Compound, System, Theory, Remark, Result
"hydroxylated monoclinic HfO2(-111) surface (2.3 terminal OH/nm², 2.3 bridging OH/nm²)", "surface O atom (bonded to Hf, and to V of the adsorbate; accepting an H bond from O; level with the adsorbate-free surface's top heavy atom) beside the adsorbed product of the step O-H* + VO(OiPr)3 → O-VO(OiPr)2* + iPrOH, θ = 0.76 nm⁻²", r2SCAN on r2SCAN+rVV10 geometries, the product may have lower forms, "ground-state partial charge on O from Bader analysis -1.07 e; final-state partial charge on O from Bader analysis, including the charge of the core hole -0.69 e"
hydroxylated α-Al2O3(0001) surface with 5.1 terminal and 5.1 bridging OH groups per nm², "surface O atom (bonded to H and Al, and to Zr of the adsorbate; 0.1 Å below the adsorbate-free surface's top heavy atom) beside the adsorbed product of the step O-H* + ZrCp(NMe2)3 → O-Zr(C5H5)(NMe2)2* + HNMe2, θ = 0.73 nm⁻²", r2SCAN on r2SCAN+rVV10 geometries, the product may have lower forms, "ground-state partial charge on O from Bader analysis -1.42 e; final-state partial charge on O from Bader analysis, including the charge of the core hole -0.87 e"
α-quartz silica, "Hf_{Si}–K_{i} complex, q = +1", r2SCAN, -, "O Bader charge (one atom, 5.0 Å from the defect center) -1.62 e"